Simulation summary

Formula; Symmetry; System; Method; Remark; Local magnetic moment on the Pt atom in charge state +4, within its PAW sphere [μB]; Local magnetic moment on the Pt atom in charge state +1, within its PAW sphere [μB]; Local magnetic moment on the Pt atom in charge state 0, within its PAW sphere [μB]; Local magnetic moment on the Pt atom in charge state -1, within its PAW sphere [μB]
monoclinic tungstic oxide; P21/c; platinum atom occupying a tungsten lattice site; r²SCAN; "the spin is unsure; this charge state isn't settled"; 0.61; 0.72; 0.58; 0.20